Calculated properties

According to MACE-MPA-0 (machine-learned potential), HfTiCu (P4/nmm) has a shear modulus (Hill average) of 47.36 GPa, a Young's modulus (Hill average) of 124.8 GPa, an elastic constant C11 of 180.8 GPa, an elastic constant C12 of 66.24 GPa, an elastic constant C13 of 99.46 GPa and an elastic constant C33 of 133.4 GPa.

According to MACE-MPA-0 (machine-learned potential), RbNa2P (Fm-3m) has a shear modulus (Hill average) of 10.56 GPa, a Young's modulus (Hill average) of 27.98 GPa, an elastic constant C11 of 44.47 GPa, an elastic constant C12 of 17.77 GPa, an elastic constant C44 of 9.02 GPa and a Poisson's ratio (Hill average) of 0.325.

According to PET-OMat-S (machine-learned potential), Ca3YAl8 (P3m1) has a shear modulus (Hill average) of 45.90 GPa, a Young's modulus (Hill average) of 109.8 GPa, an elastic constant C11 of 125.9 GPa, an elastic constant C12 of 29.04 GPa, an elastic constant C13 of 28.56 GPa and an elastic constant C33 of 117.5 GPa.

According to PET-MAD-S 1.6+D3(BJ) (machine-learned potential), BeHgS2 (I-42d) has a shear modulus (Hill average) of 35.27 GPa, a Young's modulus (Hill average) of 91.97 GPa, an energy relative to the P-4m2 structure of -62.43 meV/atom, a Poisson's ratio (Hill average) of 0.304, a longitudinal speed of sound in a polycrystal of 4.560 km/s and a transverse speed of sound in a polycrystal of 2.420 km/s.

At the MACE-MPA-0 (machine-learned potential) level, TiRhCo4 (F-43m) shows a shear modulus (Hill average) of 82.53 GPa, a Young's modulus (Hill average) of 218.4 GPa, an elastic constant C11 of 305.4 GPa, an elastic constant C12 of 156.5 GPa, an elastic constant C44 of 88.41 GPa and a Poisson's ratio (Hill average) of 0.323.

At the SevenNet-0 (machine-learned potential) level, LuFCl2 (C2/c) shows a shear modulus (Hill average) of 18.42 GPa, a Young's modulus (Hill average) of 50.08 GPa, a Poisson's ratio (Hill average) of 0.360, a longitudinal speed of sound in a polycrystal of 3.888 km/s, a transverse speed of sound in a polycrystal of 1.819 km/s and an elastic Debye temperature of 225.6 K.

According to PET-OMAD-S+D3(BJ) (machine-learned potential), NaLiIn2Se4 (I-4) has a shear modulus (Hill average) of 6.40 GPa, a Young's modulus (Hill average) of 18.09 GPa, an elastic constant C11 of 43.43 GPa, an elastic constant C12 of 28.87 GPa, an elastic constant C13 of 32.24 GPa and an elastic constant C33 of 36.17 GPa.

According to GFN1-xTB (tight binding), In4P2AsSb (I-4) has a shear modulus (Hill average) of 14.88 GPa, a Young's modulus (Hill average) of 41.18 GPa, an elastic constant C11 of 74.39 GPa, an elastic constant C12 of 51.54 GPa, an elastic constant C13 of 52.08 GPa and an elastic constant C33 of 72.37 GPa.

According to DFT (PBEsol), SnPbAuI7 (P1) has a shear modulus (Hill average) of 8.19 GPa, a Young's modulus (Hill average) of 20.61 GPa, a highest zone-centre vibration of the computed cell of 186.9 cm⁻¹, an energy of mixing from Pb2AuI7 and Sn2AuI7 in the P-1 structure of 0.020 meV/atom, a Poisson's ratio (Hill average) of 0.258 and a longitudinal speed of sound in a polycrystal of 2.000 km/s.

According to r2SCAN meta-GGA, chalcopyrite BeSnAs2 (I-42d) has a shear modulus (Hill average) of 46.41 GPa, a Young's modulus (Hill average) of 113.5 GPa, an elastic constant C11 of 112.9 GPa, an elastic constant C12 of 47.80 GPa and an elastic constant C13 of 44.79 GPa.

At the EAM (force field) level, TiCuAl6 (Fm-3m) shows a shear modulus (Hill average) of 33.23 GPa, a Young's modulus (Hill average) of 87.74 GPa, an elastic constant C11 of 112.8 GPa, an elastic constant C12 of 65.63 GPa, an elastic constant C44 of 41.80 GPa and a Poisson's ratio (Hill average) of 0.320.

At the MACE-MPA-0 (machine-learned potential) level, NbTi2SiC4 (P3m1) shows a shear modulus (Hill average) of 53.60 GPa, a Young's modulus (Hill average) of 144.2 GPa, an elastic constant C11 of 229.9 GPa, an elastic constant C12 of 116.1 GPa, an elastic constant C13 of 111.8 GPa and an elastic constant C33 of 260.7 GPa.

According to DFT (PBEsol), Ga3AlPSb3 (Pmm2) has a shear modulus (Hill average) of 33.62 GPa, a Young's modulus (Hill average) of 84.61 GPa, a Poisson's ratio (Hill average) of 0.259, a Vickers hardness (empirical estimate) of 5.076 GPa, a longitudinal speed of sound in a polycrystal of 4.550 km/s and a transverse speed of sound in a polycrystal of 2.597 km/s.

At the PET-OMat-S (machine-learned potential) level, MgSmZn (P-62m) shows a shear modulus (Hill average) of 15.14 GPa, a Young's modulus (Hill average) of 41.13 GPa, an elastic constant C11 of 67.50 GPa, an elastic constant C12 of 32.90 GPa, an elastic constant C13 of 46.20 GPa and an elastic constant C33 of 51.55 GPa.

According to PET-OMAD-S (machine-learned potential), HfZrCTe (P-6m2) has a shear modulus (Hill average) of 93.12 GPa, a Young's modulus (Hill average) of 229.1 GPa, an elastic constant C11 of 246.5 GPa, an elastic constant C12 of 79.68 GPa, an elastic constant C13 of 89.06 GPa and an elastic constant C33 of 266.5 GPa.

At the rVV10 level, Sc2SnSi3O11 (P1) shows a shear modulus (Hill average) of 27.81 GPa, a Young's modulus (Hill average) of 69.61 GPa and a Poisson's ratio (Hill average) of 0.252.

According to PET-MAD-S 1.6+D3(BJ) (machine-learned potential), Be2Zn3CdSe2S2Te2 (P1) has a shear modulus (Hill average) of 32.12 GPa, a Young's modulus (Hill average) of 82.39 GPa, a highest zone-centre vibration of the computed cell of 507.8 cm⁻¹, an energy of mixing from Be2Zn3CdSe4Te2 and Be2Zn3CdS4Te2 in the P1 structure of 12.64 meV/atom, a Poisson's ratio (Hill average) of 0.282 and a longitudinal speed of sound in a polycrystal of 4.561 km/s.

According to SevenNet-l3i5+D3(BJ) (machine-learned potential), InAlO3 (Cmc21) has a shear modulus (Hill average) of 38.56 GPa, a Young's modulus (Hill average) of 96.28 GPa and a Poisson's ratio (Hill average) of 0.248.

At the PET-MAD-S 1.6+D3(BJ) (machine-learned potential) level, Ag2InGaO4 (Pnnm) shows a shear modulus (Hill average) of 35.92 GPa, a Young's modulus (Hill average) of 99.06 GPa, a Poisson's ratio (Hill average) of 0.379, a longitudinal speed of sound in a polycrystal of 5.011 km/s, a transverse speed of sound in a polycrystal of 2.212 km/s and an elastic Debye temperature of 315.1 K.

According to PET-OMAD-S (machine-learned potential), SrFe2PAs (I4mm) has a shear modulus (Hill average) of 47.97 GPa, a Young's modulus (Hill average) of 120.0 GPa, an elastic constant C11 of 188.5 GPa, an elastic constant C12 of 59.74 GPa, an elastic constant C13 of 61.67 GPa and an elastic constant C33 of 71.78 GPa.

At the SevenNet-l3i5 (machine-learned potential) level, K6B2Sb2AsP (P1) shows a shear modulus (Hill average) of 4.38 GPa, a Young's modulus (Hill average) of 11.84 GPa, a highest zone-centre vibration of the computed cell of 979.9 cm⁻¹, an energy of mixing from K6B2AsP3 and K6B2Sb3As in the P1 structure of -6.102 meV/atom, a Poisson's ratio (Hill average) of 0.353 and a longitudinal speed of sound in a polycrystal of 2.783 km/s.

At the SevenNet-0 (machine-learned potential) level, K3RbZnAs2 (R3m) shows a shear modulus (Hill average) of 6.42 GPa, a Young's modulus (Hill average) of 16.65 GPa, an elastic constant C11 of 23.73 GPa, an elastic constant C12 of 10.20 GPa, an elastic constant C13 of 7.24 GPa and an elastic constant C33 of 26.82 GPa.

At the PET-OMAD-S (machine-learned potential) level, B4As3P (Cm) shows a shear modulus (Hill average) of 110.7 GPa, a Young's modulus (Hill average) of 261.9 GPa, a highest zone-centre vibration of the computed cell of 728.3 cm⁻¹, an energy of mixing from BP and BAs in the P63mc structure of 11.84 meV/atom, a Poisson's ratio (Hill average) of 0.182 and a Vickers hardness (empirical estimate) of 16.72 GPa.

According to PET-OMAD-S (machine-learned potential), orthorhombic SrH2 has a shear modulus (Hill average) of 24.74 GPa, a Young's modulus (Hill average) of 61.15 GPa, a Poisson's ratio (Hill average) of 0.236, a longitudinal speed of sound in a polycrystal of 4.534 km/s, a transverse speed of sound in a polycrystal of 2.665 km/s and an elastic Debye temperature of 362.8 K.

At the SevenNet-0 (machine-learned potential) level, Ni3Ag (Pm-3m) shows a shear modulus (Hill average) of 44.42 GPa, a Young's modulus (Hill average) of 121.9 GPa, an elastic constant C11 of 190.3 GPa, an elastic constant C12 of 143.4 GPa, an elastic constant C44 of 68.03 GPa and a Poisson's ratio (Hill average) of 0.372.

According to PET-OMat-S (machine-learned potential), HfNbV2C4 (P2/m) has a shear modulus (Hill average) of 167.4 GPa, a Young's modulus (Hill average) of 412.5 GPa, a Poisson's ratio (Hill average) of 0.232, a longitudinal speed of sound in a polycrystal of 7.578 km/s, a transverse speed of sound in a polycrystal of 4.477 km/s and an elastic Debye temperature of 675.0 K.

According to SevenNet-l3i5 (machine-learned potential), Cr3Ru (Immm) has a shear modulus (Hill average) of 58.90 GPa, a Young's modulus (Hill average) of 161.1 GPa, a Poisson's ratio (Hill average) of 0.367, a longitudinal speed of sound in a polycrystal of 5.708 km/s, a transverse speed of sound in a polycrystal of 2.613 km/s and an elastic Debye temperature of 379.1 K.

According to PET-OMAD-S (machine-learned potential), Rb5AuO2Te (P4/mmm) has a shear modulus (Hill average) of 9.99 GPa, a Young's modulus (Hill average) of 26.04 GPa, an elastic constant C11 of 40.25 GPa, an elastic constant C12 of 9.07 GPa, an elastic constant C13 of 12.37 GPa and an elastic constant C33 of 52.56 GPa.

At the AM05 level, Be4Te3O (P-43m) shows a shear modulus (Hill average) of 46.87 GPa, a Young's modulus (Hill average) of 116.5 GPa, an elastic constant C11 of 117.4 GPa, an elastic constant C12 of 54.80 GPa, an elastic constant C44 of 61.41 GPa and a Poisson's ratio (Hill average) of 0.243.

According to PET-OMAD-S (machine-learned potential), LaInGaSn (Pmmm) has a shear modulus (Hill average) of 28.17 GPa, a Young's modulus (Hill average) of 73.42 GPa, a Poisson's ratio (Hill average) of 0.303, a longitudinal speed of sound in a polycrystal of 3.639 km/s, a transverse speed of sound in a polycrystal of 1.935 km/s and an elastic Debye temperature of 221.9 K.

At the PET-MAD-S 1.6 (machine-learned potential) level, Ag2HfZn3 (P4/mmm) (remark: doubtful: it relaxed to a cell whose proportions differ from the given one's by over 8%) shows a shear modulus (Hill average) of 32.37 GPa, a Young's modulus (Hill average) of 87.51 GPa, an elastic constant C11 of 119.3 GPa, an elastic constant C12 of 92.67 GPa, an elastic constant C13 of 89.98 GPa and an elastic constant C33 of 104.8 GPa.

At the MACE-MPA-0 (machine-learned potential) level, ReNi8 (I4/mmm) shows a shear modulus (Hill average) of 107.7 GPa, a Young's modulus (Hill average) of 279.4 GPa, an elastic constant C11 of 391.2 GPa, an elastic constant C12 of 105.6 GPa, an elastic constant C13 of 183.7 GPa and an elastic constant C33 of 340.9 GPa.